{"formula": "monoclinic rubidium iron selenide (RbFeSe₂)", "sg": "#15", "case": "P substituting for Se, 1 in 16", "xc": "HSE06 hybrid DFT", "substitution energy [eV]": 2.18}
{"formula": "Ni3C", "sg": "R-3c", "case": "Ta substituting for Ni, 1 in 24", "xc": "HSE06 hybrid DFT", "substitution energy [eV]": -0.56}
{"formula": "rhombohedral MgCN₂", "sg": "#166", "case": "Cd substituting for Mg, 1 in 8", "xc": "DFT (PBEsol)", "substitution energy [eV]": 3.06}
{"formula": "orthorhombic Ca₃SiO", "sg": "#74", "case": "Zr substituting for Ca (10-fold site), 1 in 18", "xc": "r²SCAN+D3(BJ)", "remark": "doubtful: it includes the strain energy of another functional's geometry", "substitution energy [eV]": 1.82}
{"formula": "wolframite-type InVO4", "sg": "P2/c", "case": "Re substituting for In, 1 in 4", "xc": "r2SCAN meta-GGA", "remark": "doubtful", "substitution energy [eV]": 1.31}
{"formula": "rhombohedral strontium palladium bismuth oxide (SrPdBi₂O₆)", "sg": "#146", "case": "Ag substituting for Pd, 1 in 4", "xc": "r2SCAN meta-GGA", "remark": "doubtful: the cells may differ in a second way, such as a distortion that only some of them made, so their differences needn't come from the stated change", "substitution energy [eV]": 0.67}
{"formula": "rhombohedral strontium calcium iridium oxide (Sr₃CaIrO₆)", "sg": "#167", "case": "F substituting for O, 1 in 24", "xc": "DFT (PBEsol)", "substitution energy [eV]": -0.90}
{"formula": "tetragonal gold nickel telluride (AuNi₅Te₈)", "sg": "#119", "case": "Co substituting for Ni (4-fold site), 1 in 10", "xc": "SevenNet-0 (machine-learned potential)", "substitution energy [eV]": 0.29}
{"formula": "scheelite-type BaWO4", "sg": "I41/a", "case": "Mn substituting for W, 1 in 4", "xc": "BEEF-vdW", "remark": "doubtful: it includes the strain energy of another functional's geometry", "substitution energy [eV]": 3.87}
{"formula": "monoclinic scandium oxide (Sc₆O₅)", "sg": "#12", "case": "F substituting for O (site 3 of 3), 1 in 15", "xc": "BLYP", "remark": "doubtful: it includes the strain energy of another functional's geometry", "substitution energy [eV]": 1.92}
{"formula": "rhombohedral hafnium tantalum vanadium carbide (HfTaVC₂)", "sg": "#160", "case": "Si substituting for C (next to 3 Ta and 3 V), 1 in 14", "xc": "DFT (PBEsol)", "substitution energy [eV]": 2.82}
{"formula": "SrAg2S2", "sg": "Fddd", "case": "Na substituting for Sr, 1 in 6", "xc": "OFR2", "remark": "doubtful: it includes the strain energy of another functional's geometry", "substitution energy [eV]": 3.31}
{"formula": "MgPt3O6", "sg": "Cmmm", "case": "Sc substituting for Mg, 1 in 4", "xc": "DFT-LDA", "remark": "doubtful: it includes the strain energy of another functional's geometry", "substitution energy [eV]": -1.90}
{"formula": "monoclinic indium telluride (In₂Te₃)", "sg": "#8", "case": "Sb substituting for Te (3-fold site), 1 in 21", "xc": "r2SCAN meta-GGA", "remark": "doubtful: it includes the strain energy of another functional's geometry", "substitution energy [eV]": 1.00}
{"formula": "orthorhombic zirconium germanide (Zr₅Ge₃)", "sg": "#69", "case": "Sb substituting for Ge (9-fold site), 1 in 12", "xc": "r2SCAN meta-GGA", "substitution energy [eV]": 0.52}
{"formula": "orthorhombic intermetallic W₁₃Cr₃", "sg": "#38", "case": "Ti substituting for W (site 2 of 7), 1 in 26", "xc": "r2SCAN meta-GGA", "substitution energy [eV]": -0.66}
{"formula": "orthorhombic cobalt nickel silicide (CoNiSi₄)", "sg": "#59", "case": "Fe substituting for Co, 1 in 4", "xc": "MACE-MPA-0 (machine-learned potential)", "substitution energy [eV]": 0.53}
{"formula": "rhombohedral cesium thallium bromide (CsTlBr₂)", "sg": "#166", "case": "Te substituting for Br, 1 in 14", "xc": "r²SCAN+rVV10", "substitution energy [eV]": 3.02}
{"formula": "cubic Rb₃OI", "sg": "#221", "case": "Te substituting for I, 1 in 7", "xc": "MS0", "remark": "doubtful: it includes the strain energy of another functional's geometry", "substitution energy [eV]": 0.76}
{"formula": "hexagonal RbCdCO₃F", "sg": "#188", "case": "Na substituting for Rb, 1 in 6", "xc": "r2SCAN meta-GGA", "substitution energy [eV]": 0.63}
{"formula": "tetragonal iron platinum nickel nitride (Fe₂PtNiN)", "sg": "#123", "case": "Pd substituting for Ni, 1 in 6", "xc": "r2SCAN meta-GGA", "substitution energy [eV]": 0.75}
{"formula": "NiAs-type TiSe", "sg": "P63/mmc", "case": "Sb substituting for Ti, 1 in 18", "xc": "r2SCAN meta-GGA", "substitution energy [eV]": 4.16}
{"formula": "rhombohedral intermetallic Nb₂WMo₄", "sg": "#160", "case": "vanadium substituting for Mo (next to 4 Mo and 4 Nb), 1 in 16", "xc": "r²SCAN+rVV10", "remark": "doubtful: it includes the strain energy of another functional's geometry", "substitution energy [eV]": 0.02}
{"formula": "tetragonal intermetallic Pd₃Ni", "sg": "#139", "case": "Mn substituting for Ni, 1 in 8", "xc": "r2SCAN meta-GGA", "substitution energy [eV]": -1.48}